Q: What does DD-r2SCANH with spin-orbit coupling give for BiCdO2Cl (space group P21/m)?
A: The calculated band gap is 4.89 eV.

Q: What does HSE give for CsPaO3 (space group Pm-3m)?
A: The calculated band gap is 4.78 eV.

Q: What does HSE give for Ti6Ga4N (space group C2221)?
A: The calculated band gap is 0.00 eV.

Task: estimate the r2SCAN+rVV10 result for Sm6BiO12 (space group R-3) (remark: 4f levels left out).
Answer: calculated band gap 0.00 eV